First-principles data

An O atom (bonded to 1 In and 2 Ga; 3.26 Å from the defect) at an O vacancy (charge 0; the missing O was bonded to 2 Ga and 1 Zn; nearest metals Ga at 2.3 Å, Zn at 2.7 Å, Ga at 3.1 Å, Ga at 3.2 Å and Zn at 3.5 Å) in amorphous InGaZnO4 was studied in HSE06 on r²SCAN geometries (remark: such values missed their lab check; a learned potential made the glass; includes a lasting rearrangement of the glass), where its NQCC C_Q for ¹⁷O equals 4.16 MHz.